Calculated properties

1. NaNbB2O6 (Cc): HSE06 calculated Eg^dir 4.96 eV